Simulation summary

KFeSSe [Cc] was studied in WC (remark: not the ground state), where its net magnetization equals 0.66 μB per atom.